Simulation summary

Formula  Case  Functional  Remark  Bare-surface work function Φ$_{0}$ [eV]
bare NiAl(110)  ordered monolayer of the phosphonic acid C8H19O3P (R-PO(OH)2 → RPO3* + H2, R = octyl), 3.46 molecules per nm², 2 per cell  rev-vdW-DF2  not checked against measurements  4.91
bare WC(0001), ending in W  ordered monolayer of the thiol C10H5F17S (R-SH → RS* + ½ H2, R = 1H,1H,2H,2H-perfluorodecyl), grafting density 2.73 molecules/nm², 1 per simulation cell  optB88-vdW on rev-vdW-DF2 geometries  not checked against measurements; noisy by about 0.05 eV  5.08
(110) face of bare tantalum  ordered monolayer of the carboxylic acid C13H10O2 (R-COOH → RCOO* + ½ H2, R = biphenyl-4-yl), grafting density 5.21 molecules/nm², 2 per simulation cell  r²SCAN+rVV10 on rev-vdW-DF2 geometries  not checked against measurements  5.02
(111) face of bare aluminum  ordered monolayer of the alcohol C18H38O (R-OH → RO* + ½ H2, R = octadecyl), grafting density 4.15 molecules/nm², 2 per simulation cell  optB88-vdW on rev-vdW-DF2 geometries  not checked against measurements; noisy by about 0.05 eV  4.21
pristine RuO$_{2}$(110)  ordered monolayer of the sulfonic acid C6H6O3S (R-SO3H → RSO3* + H*, R = phenyl, H* on a surface anion), grafting density 3.4 molecules/nm², 2 per simulation cell  rev-vdW-DF2  not checked against measurements; r2SCAN+rVV10's magnetism here may be an artefact  5.68
(110) face of bare copper  ordered monolayer of the thiol C10H5F17S (R-SH → RS* + ½ H2, R = 1H,1H,2H,2H-perfluorodecyl), grafting density 3.19 molecules/nm², 2 per simulation cell  r²SCAN+rVV10 on rev-vdW-DF2 geometries  not checked against measurements  4.56
(111) face of bare nickel  ordered monolayer of the alkyne C14H26 (R-C≡CH → RCC* + ½ H2, R = dodecyl), grafting density 4.81 molecules/nm², 1 per simulation cell  optB88-vdW on rev-vdW-DF2 geometries  not checked against measurements; noisy by about 0.05 eV  5.39
bare Ir(111)  ordered monolayer of the phosphonic acid C11H26NO3P (R-PO(OH)2 → RPO3H* + ½ H2, R = 11-aminoundecyl), 5.24 molecules per nm², 1 per cell  r²SCAN+rVV10 on rev-vdW-DF2 geometries  not checked against measurements  5.64
bare θ-TaN(0001), ending in Ta  ordered monolayer of the amine C12H27N (R-NH2 → RNH2*, R = dodecyl), 4.48 molecules per nm², 1 per cell  optB88-vdW on rev-vdW-DF2 geometries  not checked against measurements; noisy by about 0.05 eV  5.26